Simulation summary

Formula, Functional, "ZPE correction to the energy of the transition state for passing through, relative to the free gas [eV]"
"one H₂ molecule on a freestanding h-BN monolayer with one hydrogen-passivated nanopore (a six-atom hexagon removed, 6 rim atoms, one H per rim atom)", r²SCAN+rVV10, 0.117
one Xe atom on free-standing graphene with a six-atom hole (one ring) whose 6 rim atoms are replaced by O, r²SCAN+rVV10, 0.017
one Kr atom on free-standing graphene with a six-atom hole (one ring), r²SCAN+rVV10, 0.013